First-principles data

CaH2P2O7 (space group C2/c) by r2SCAN => conduction-band effective mass along the bc-plane normal 0.52 m0, electron effective mass along the b axis 0.54 m0, electron effective mass along c 0.54 m0
KNd₂CuS₄ (space group Cmcm, orthorhombic) by r2SCAN => conduction-band effective mass along a 0.32 m0, electron effective mass along the b axis 0.90 m0, electron effective mass along c 2.5 m0
Li2FeO3 (space group C2/m) by r2SCAN+U => effective mass of electrons in the [101] direction 1.6 m0, electron effective mass along the b axis 2.5 m0, effective mass of electrons in the [101̄] direction 15 m0
Cd(VO)₂(PO₄)₂ (space group P2₁/c, monoclinic) by r2SCAN+U => effective electron mass at 33° to the a* axis 49 m0
NaBa₂AlP₃ (space group C2/m, monoclinic) by r2SCAN+rVV10 => conduction-band effective mass along a 0.29 m0, electron effective mass along the b axis 0.53 m0, me* (⊥ ab) 7.0 m0
GeVTe₆ (space group C2/m, monoclinic) by r2SCAN+rVV10 => electron effective mass along the b axis 0.33 m0, electron effective mass at 13° from the c axis 0.38 m0, effective electron mass at 13° to the a* axis 1.5 m0
ScPaGe₂O₈ (space group I4̄m2, tetragonal) by r2SCAN => electron effective mass along c 17 m0
double perovskite bismuth iron chromium oxide by r2SCAN+U => electron effective mass in the ab plane 11 m0, electron effective mass along c 6.2 m0
calcium selenite (CaSeO₃) (space group Pnma, orthorhombic) by r2SCAN => electron effective mass along the b axis 1.5 m0, conduction-band effective mass along a 2.3 m0, electron effective mass along c 2.4 m0
Cs₂FeAlSe₄ (space group C2, monoclinic) by r2SCAN+rVV10 => electron effective mass at 13° from [101̄] 12 m0, electron effective mass along the b axis 34 m0
NdY₃S₆ (space group P2₁/m, monoclinic) by r2SCAN => electron effective mass along the b axis 0.43 m0, electron effective mass along a direction 7° from the reciprocal axis c* 0.94 m0, electron effective mass along a direction 7° from [100] 1.6 m0
Ag5In2F12 (space group C2/m) by r2SCAN => electron effective mass along the b axis 1.4 m0
RbTiNbO5 (space group Pnma) by r2SCAN => electron effective mass along the b axis 0.73 m0, conduction-band effective mass along a 1.9 m0
Ca₂MgMoO₆ (space group C2/m, monoclinic) by r2SCAN => electron effective mass along the b axis 0.94 m0, electron effective mass at 4° from the c axis 1.5 m0, effective electron mass at 4° to the a* axis 12 m0
CaPb2TeO6 (space group P21/c) by r2SCAN => electron effective mass along the b axis 0.55 m0, me* (⊥ ab) 0.60 m0, conduction-band effective mass along a 0.68 m0
KFeAsF₆ (space group C2, monoclinic) by r2SCAN+U => electron effective mass along the b axis 1.8 m0, electron effective mass along c 2.0 m0, conduction-band effective mass along a 3.1 m0